Q: What does r2SCAN+rVV10 give for a free-standing (111) film of 5 cation layers cut from cubic (Fm-3m) HfO2 (with 2 × (O replaced by 2 F) on each face per 44 Å² cell) (remark: not checked against measurements)?
A: The energy of the parent bulk crystal relative to the bulk monoclinic (P21/c) phase is 203.1 meV per cation.